{"compound": "Si-O cleavage by HF2⁻(aq) in a borosilicate glass model (cluster: Si(OH)3-OB(OH)3⁻)", "system": "explicit solvation by 3 further H2O, 1 mol dm⁻³ etchant, by an associative mechanism", "method": "ωB97M-V/SMD//B3LYP-D4", "remark": "this method missed its lab check; continuum solvation is poor at so high a charge", "electronic energy of the reactant complex relative to the isolated reactants [kJ mol⁻¹]": -73.3, "electronic energy of the Si–F bond-forming first transition state with respect to the separated reactants [kJ mol⁻¹]": -32.7, "electronic energy ΔE of the addition intermediate referenced to the free reactants [kJ mol⁻¹]": -44.1, "electronic energy at the second saddle point (breaking Si···O bond, 2 transfers of H) with the separated reactants taken as zero [kJ mol⁻¹]": -4.6, "relative electronic energy of the product complex (separated reactants set to zero) [kJ mol⁻¹]": -74.5}
{"compound": "In-Ga-Zn oxide (amorphous, 1:1:2 metal atomic ratio)", "system": "mean spectrum of 8 random O atoms, defect-free quenched configuration #2, spectral broadening 1 eV, measured ZnO peak used as the energy calibration standard", "method": "r2SCAN with half a core hole", "remark": "not checked against measurements; a learned potential made the glass", "maximum cross section σ_max of the sole O K-edge absorption peak [Mb]": 1.02}
{"compound": "bare Ru(0001) surface", "system": "reaction Ru(tmm)(CO)3 → Ru(tmm)(CO)2* + CO* (Ru(tmm)(CO)3 = tricarbonyl(trimethylenemethane)ruthenium) at a full inhibitor layer of iodoethane (bound by EtI → C2H4* + I* + ½ H2; 2.5 per nm²), surface cell area 1.57 nm², p = 10 Pa", "method": "transition-state theory on optB88-vdW//r2SCAN+rVV10", "remark": "not checked against measurements; from a constrained structure, not a true saddle; the inhibitors move aside, over an unknown barrier; the top may be a constrained point on the way into the layer; with estimated vibrations", "Arrhenius Ea of the reaction from the adsorbed state at 250 °C [eV]": 1.11, "log10 k_fwd (k_fwd in s⁻¹, adsorbed reactant) at 250 °C": 2.1, "log10 kr (reverse reaction, kr in s⁻¹) at 250 °C": 0.3, "log10 of the reaction probability per impingement at T = 250 °C": -10.0}
{"compound": "(102) twinning boundary of C54 TiSi2", "system": "axes labelled so that a < b < c", "method": "LAK + Landauer transport", "remark": "the same calculation in r2SCAN missed its lab check on pure metals' clean boundaries; may not be converged", "specific resistance [fΩ m²]": 1.69, "mean electron reflectivity [%]": 50.8, "Landauer–Büttiker conductance per unit area [×10¹⁵ S/m²]": 0.3013}
{"compound": "N on O's site in amorphous In-Ga oxide (In:Ga = 1:1)", "system": "at an O site originally bonded to Ga at 1.84 Å, Ga at 1.84 Å, In at 2.18 Å", "method": "DD-PBE0", "remark": "a learned potential made the glass; not checked against measurements, and a related check on crystals missed; a single hole may be bound too weakly; one site in one model", "charge-state transition level (-/0) under the CBM [eV]": 0.76, "charge-state transition level (-/0) referenced to the VBM [eV]": 2.99}
{"compound": "wurtzite ZnO", "space_group": "P63mc", "system": "Br on O's site, in the growth that favours it most, with chemical potentials relative to the elements of -1.57 eV for Br and -3.28 eV for O", "method": "r2SCAN with HSE06 band edges + a hydrogenic model with r2SCAN's band mass", "remark": "not converged with the cell's size; not checked against measurements", "energy of formation for net charge 0 with the electron chemical potential at the VBM [eV]": 1.25}
{"compound": "Y(Hf) substitutional point defect at the 180° domain wall with (110) wall plane in FE orthorhombic Pca2_1 HfO2", "system": "with the tetragonal pattern reversed and the polar layers in register, charge -1, defect at (0, 0, 0) of the non-polar parent's cell, one defect per 73 Å² of wall, wall moving with oxygen crossing the cation plane", "method": "LDA on r2SCAN+rVV10 geometries", "remark": "not checked against measurements; depends on the cell's width", "DW migration barrier, defect-free, same wall area [eV]": 0.271}
{"compound": "silicon (100)-(2×1) with a single fluorine on each dimer atom", "system": "etch step F2(g) → F (on a further Si and a further Si) + F (on its neighbour Si), with the surface's Si-Si parted (the first reaction of F2 near the Ge-Si dimer bond of (*Si)2(*SiF)GeF; Ge in place of the reacting Si atom), surface area of 1.18 nm² per cell", "method": "r2SCAN+rVV10", "remark": "this method missed its lab check on barriers; another bond may react more easily", "ΔE‡ relative to the adsorbed state [eV]": 0.05, "ETS relative to the separated reactants [eV]": -0.17, "backward reaction barrier [eV]": 5.75, "largest cumulative energy rise between any state and a later one on the reaction pathway [eV]": 0.05}
{"compound": "β-Si3N4(0001) surface terminated with 6.0 NH2 and 6.0 NH per nm²", "system": "gain peak (mostly the N-H stretch of hydrogen-bonded NH bonded to two Si) in the infrared difference spectrum (after less before, reacting groups only, field normal to the surface, 20 cm-1 line width) of the step N-H* + SiMe3(NMe2) → N-SiMe2(NMe2)* + CH4, in-plane cell area of 1.5 nm²", "method": "r2SCAN+rVV10", "remark": "such values missed their lab check in r2SCAN+rVV10; the product may have lower forms", "harmonic vibrational wavenumber ν̃ [cm-1]": 3326}
{"compound": "Ge(110), with one H on each top Ge atom", "system": "etch step (*Ge)(*GeH)2GeF + HF(g) + HF(g) → (*Ge)(*GeH)GeF2 + *GeH2 + HF(g) (HF breaking the Ge-Ge chain bond, with a second HF as the proton's relay), 1.36 nm² cell", "method": "r2SCAN+rVV10", "TS imag. freq. (lower limit) [cm-1]": 877}
{"compound": "GaInZnO4", "space_group": "R3m, No. 160", "system": "Bi_Zn defect", "method": "r2SCAN", "unpaired-spin count for q = +3": 0.0, "unpaired-spin count for q = +2": 1, "unpaired-spin count for q = +1": 0.0, "on-site magnetic moment of Bi in the +2 charge state, integrated over the PAW sphere [μB]": 0.09}
{"compound": "bare Cu(111)", "system": "tetrakis(ethylmethylamido)hafnium adsorbed on a full inhibitor layer of acetic acid (bound by AcOH → C2H3O2* + ½ H2; 6.7 per nm²), 1.48 nm² cell, gas at 10 Pa", "method": "transition-state theory on rev-vdW-DF2//r2SCAN+rVV10", "remark": "not checked against measurements; with estimated vibrations", "log10 of the equilibrium fractional coverage by the intact molecule at 250 °C, ignoring reactions": -12.7}
{"compound": "wurtzite CoO(0001) with 5.7 bridging OH per nm² (a model of cobalt's native oxide) versus methylated amorphous SiO2 (a model of SiOCH), with 2.8 Si-CH3 and 1.4 OH per nm²", "system": "initial uptake of bis(ethylcyclopentadienyl)ruthenium with no inhibitor, under 10 Pa of precursor", "method": "transition-state theory on optB88-vdW//r2SCAN+rVV10 (no better than guessing on published processes)", "remark": "r2SCAN+rVV10 missed its lab check on sticking probabilities; first steps on ideal surfaces, not a film's selectivity; one patch of a glass that a learned potential made; the slab may have a lower form; this approach missed its lab check on selectivity; this method nearly closes the oxide's gap; uptake on SiOCH may be too high; uptake on oxidised Co may be too high", "lg of the uptake rate on surface-oxidised Co relative to that on SiOCH, at 250 °C": 10.9, "lg of the uptake rate on surface-oxidised Co relative to that on SiOCH, at 350 °C": 8.9}
{"compound": "TaC", "space_group": "Fm-3m, No. 225", "system": "Cl_i defect, most stable site, Cl takes a site of C and pushes that atom out, Cl next to 6 C and 6 Ta, host C displaced off the lattice sites, Cl taken from HCl with release of H2", "method": "r2SCAN", "remark": "not checked against measurements; the small cell strains the interstitial, raising its energy", "solution energy E_sol excluding zero-point energy [eV]": 9.08, "E_sol (with ZPE) [eV]": 9.09}
{"compound": "α-quartz SiO2", "space_group": "P3_221, No. 154", "system": "F_i–B_Si complex, q = -1, S = 1/2, approximately C1 symmetry", "method": "DD-PBE0 on HSE06 geometries", "N↑ − N↓ summed over all B atoms [electrons]": 0.00, "N↑ − N↓ summed over all F atoms [electrons]": 0.00, "N↑ − N↓ summed over all O atoms [electrons]": 1.03, "N↑ − N↓ summed over all Si atoms [electrons]": -0.03}
{"compound": "4H-SiC", "system": "Va_C defect, k configuration on the C sublattice, M(q = 0) = 0 μ_B, M(q = -1) = 1 μ_B", "method": "DD-r2SCAN", "remark": "a lower electronic state was found; one charge is never the lowest (negative U); such values missed their lab check", "vertical photoluminescence energy for electron capture at charge 0 [eV]": 0.10, "vertical photoionization energy for electron emission from charge state -1 [eV]": 1.44, "vertical luminescence energy for valence-band hole capture, initial defect charge -1 [eV]": 2.06, "Franck-Condon photoionization energy for hole release from charge 0 [eV]": 3.40}
{"compound": "the reaction AlH(CH3)2F* → AlH(CH3)F* + CH3* on Al-terminated RuAl(100)", "method": "optB88-vdW//rev-vdW-DF2", "remark": "the same calculation in rev-vdW-DF2 missed its lab check; an earlier saddle may be higher", "activation barrier relative to the adsorbed reactant [eV]": 0.56}
{"compound": "reaction 2 MoO2Cl2(g) → Mo(s) + MoCl4(g) + 2 O2(g)", "method": "rev-vdW-DF2", "remark": "this method missed its lab check, putting depositions too far uphill", "electronic contribution to the reaction energy [eV]": 10.25, "ΔrG at 200 °C, pi = 1 bar for every gas [eV]": 9.51, "ΔrG at 300 °C, pi = 1 bar for every gas [eV]": 9.36, "ΔrG at 400 °C, pi = 1 bar for every gas [eV]": 9.21}
{"compound": "clean Y2O3(111) surface of the bixbyite phase", "system": "reaction Y* + BF3(g) → [1 B in Y's place]* + YF3(g) at a top Y atom (originally bonded to 5 O), surface area of 1.94 nm² per cell", "method": "HSE06-D3(BJ)//r2SCAN+rVV10", "remark": "not checked against measurements", "reaction energy for the conversion step [eV]": 2.72}
{"compound": "cubic BAs", "space_group": "F-43m, No. 216", "system": "Co_B defect", "method": "r2SCAN with HSE06 band edges", "remark": "such peaks were too low in GaN; this method missed its lab check on levels", "Eem (radiative e⁻ capture, initial charge 0) [eV]": 0.87}
{"compound": "AlMe2Cl adsorbed on a free monolayer of WSe2", "system": "molecular adsorption, coverage 0.66 nm⁻²", "method": "RPBE-D3//r2SCAN+rVV10", "remark": "not checked against measurements; counts from the monomer, though the vapour can be largely dimers", "adsorption energy (negative if bound) [eV]": -0.67}
{"compound": "HfI4 adsorbed on bare Ir(111)", "system": "coverage 0.98 per nm², reacted: split into HfI3 (on Ir) and I (on Ir), 1 Hf-I bond opened", "method": "vdW-DF2", "remark": "the same calculation in r2SCAN+rVV10 missed its lab check; other products may be lower", "reactive adsorption energy relative to the gas-phase molecule (negative = exothermic) [eV]": -2.26}
{"compound": "SH_Se defect in free-standing single-layer 2H-MoSe2", "method": "r2SCAN+rVV10", "remark": "a lower bound, as the guest's own compounds aren't counted; not checked against measurements", "formation energy when neutral (Mo-rich, with S from α-S and H from H2 gas) [eV]": -0.08, "formation energy when neutral (Se-rich, with S from α-S and H from H2 gas) [eV]": 0.94}
{"compound": "amorphous oxide of Ga and Zn in the atomic ratio 1:2", "system": "O atom (bonded to 2 Ga and 1 Zn; 2.89 Å from the defect) at an O vacancy (charge 0; the missing O was bonded to 2 Ga and 2 Zn; nearest metals Ga at 1.6 Å, Ga at 1.7 Å, Zn at 2.6 Å, Zn at 2.8 Å and Zn at 3.3 Å)", "method": "LAK on r2SCAN geometries", "remark": "such values missed their lab check; a learned potential made the glass; includes a lasting rearrangement of the glass", "C_Q(¹⁷O) [MHz]": 4.17}